DFT results

monoclinic Al6 Cu2 Mo2 Ta1 (space group Cm), -0.8% biaxial strain in the (001) plane; PET-OMat-S (machine-learned potential); strain energy: 0.922 meV per atom; average in-plane stress (tensile positive): -1.247 GPa